Calculated properties

Formula & Symmetry & Case & Method & Result & experiment \\
\hline
rock-salt lithium chloride(1 1 0) & Fm$\bar{3}$m, cubic & 16.1 Å film & PBEsol & surface energy 0.4 J/m² & - \\
tin(IV) oxide(0001) & P3$_1$21, trigonal & 12.8 Å film & PBE & electron affinity 5.9 eV & SnO2 (P42/mnm): electron affinity = 4.8 eV \\
ordered Hf$_{0.25}$Zr$_{0.5}$Ti$_{0.25}$Si & Pm, monoclinic & neutral interstitial Si (Si$_\text{i}$), 32-atom cell, from the pure elements & r2SCAN & formation energy 4.1 eV & - \\
InSb & P3m1 & Al substituting for In, 1 in 18 & PBEsol & calculated gap between filled and empty levels 0.000 eV & - \\